First-principles data

With r²SCAN+rVV10, we obtain for NiS2 [R-3m] an orbital-resolved DOS at EF for Ni 3d (eV⁻¹ per Ni atom) of 0.21 and an orbital-resolved DOS at EF for S 3p (eV⁻¹ per S atom) of 0.23.
Calculations on Zn6PdSr [P4/mmm] with r2SCAN yield an orbital-resolved DOS at EF for Sr 4d (eV⁻¹ per Sr atom) of 0.89, an orbital-resolved DOS at EF for Pd 4d (eV⁻¹ per Pd atom) of 0.14 and an orbital-resolved DOS at EF for Zn 3d (eV⁻¹ per Zn atom) of 0.007.